Crystal; Symmetry; Method; Result
ThInTe; P4/nmm; PET-OMat-S (machine-learned potential); E_form -0.81 eV per atom
PdNi₄Si₁₀; Immm; PET-OMat-S (machine-learned potential); lowest zone-center optical phonon frequency (negative if imaginary) 73.36 1/cm